Within PBE, the (11-20) surface of ordered Ta0.25Nb0.75N [P-6m2] (film 4.4 angstroms in thickness) (remark: doubtful: it includes the strain energy of another functional's geometry) is found to have a γ_surf of 2.62 J m-2.

Within PET-MAD-S 1.6 (machine-learned potential), the (11-20) surface of AlCu [R-3m] (film 7.0 angstroms in thickness) is found to have a γ_surf of 1.39 J m-2.

The (1 0 0) surface of GeSc2Se2Te2 [Imm2] (film 14.0 angstroms in thickness) was studied in PBE (remark: doubtful: it includes the strain energy of another functional's geometry), where its γ_surf equals 0.16 J m-2.

Within r²SCAN+rVV10, the (001) surface of stishovite (SiO2) [P42/mnm] (9.4 Å film) (remark: doubtful: it includes the strain energy of another functional's geometry) is found to have a γ_surf of 3.25 J m-2. When SiO2 (phase not stated) is measured, the mean surface energy is 0.3 J/m².

The (0 0 1) surface of rock salt HoN (film 4.8 angstroms in thickness) was studied in PBE (remark: doubtful: it includes the strain energy of another functional's geometry), where its γ_surf equals 0.62 J m-2.

The (1 1 1) surface of CaCd3 [Pm-3m] (film 5.3 angstroms in thickness) was studied in revPBE, where its γ_surf equals 0.54 J m-2.

The (11-20) surface of Mn2SbBi [P-6m2] (film 8.4 angstroms in thickness) was studied in PW91 (remark: doubtful: it includes the strain energy of another functional's geometry), where its γ_surf equals 0.84 J m-2.

Within PBE, the (11-20) surface of NiAs-type CrTe (film 6.2 angstroms in thickness) is found to have a γ_surf of 0.52 J m-2.

The (11-20) surface of BaCu2Ga [R-3m] (film 8.7 angstroms in thickness) was studied in SevenNet-l3i5 (machine-learned potential), where its γ_surf equals 0.65 J m-2.

Within PET-OMAD-S (machine-learned potential), the (1 1 0) surface of β-brass (CuZn) (film 10.5 angstroms in thickness) is found to have a γ_surf of 1.34 J m-2.

Within LDA, the (100) surface of Au3In [Pmmn] (7.1 Å film) (remark: doubtful: it includes the strain energy of another functional's geometry) is found to have a γ_surf of 1.02 J m-2.

Within PBEsol, the (10-10) surface of RhPt [R-3m] (film 5.5 angstroms in thickness) is found to have a γ_surf of 2.40 J m-2.

Within PBEsol, the (10-10) surface of MgSiN2 [R-3m] (6.5 Å film) is found to have a γ_surf of 3.52 J m-2.

The (11-20) surface of Ag3In [P-6m2] (film 4.6 angstroms in thickness) was studied in PET-MAD-S 1.6 (machine-learned potential), where its γ_surf equals 0.82 J m-2.

The (010) surface of W2C [Pbcn] (6.0 Å film) was studied in PET-OMAD-S (machine-learned potential), where its γ_surf equals 3.46 J m-2.

Within PBEsol, the (11-20) surface of AuAg3 [R-3m] (7.2 Å film) is found to have a γ_surf of 1.20 J m-2.

Within PET-OMAD-S+D3(BJ) (machine-learned potential), the (1 1 1) surface of cuprite Cu2O (film 9.8 angstroms in thickness) is found to have a γ_surf of 1.28 J m-2.

The (10-10) surface of VMoN2 [P-3m1] (film 9.6 angstroms in thickness) was studied in r2SCAN, where its γ_surf equals 2.24 J m-2.

Within EAM (force field), the (1 0 0) surface of Fe5Ni [Cmmm] (film 6.0 angstroms in thickness) is found to have a γ_surf of 1.50 J m-2.

The (1 1 0) surface of LiMgPdSn-type VFeCoAl (film 6.0 angstroms in thickness) was studied in SevenNet-0 (machine-learned potential), where its γ_surf equals 2.03 J m-2.

Within LDA, the (001) surface of PtCu2 [P21/m] (12.8 Å film) (remark: doubtful: it includes the strain energy of another functional's geometry) is found to have a γ_surf of 1.76 J m-2.

Within LDA, the (0001) surface of RuCo2 [P-3m1] (12.5 Å film) (remark: doubtful: it includes the strain energy of another functional's geometry) is found to have a γ_surf of 2.90 J m-2.

Within PET-MAD-S 1.6 (machine-learned potential), the (100) surface of La4BiSb [I4mm] (4.7 Å film) is found to have a γ_surf of 0.83 J m-2.

The (10-10) surface of Al5InN6 [P31m] (film 9.6 angstroms in thickness) was studied in PBE, where its γ_surf equals 2.07 J m-2.